Calculated properties

orthorhombic F4 K1 Na1 Ni1 [Fmm2], (110) biaxial strain, ε = +2% / r2SCAN / distance from K to its farthest first-shell neighbor: 2.848 Å / out-of-plane strain ε⊥ for the (110) orientation: -1.614 %